gaseous Re(SiHCl2)Cl4; PW6B95-D3(BJ)//ωB97X-D3(BJ) (remark: the singlet is spin-contaminated, so the true gap may be twice this; strong spin-orbit coupling is left out); ΔEST (singlet minus triplet) 27.0 kJ/mol
gaseous Ir(SiCl3)Cl2; PBE0-D3(BJ)//ωB97X-D3(BJ) (remark: strong spin-orbit coupling is left out); ΔEST (singlet minus triplet) 21.1 kJ/mol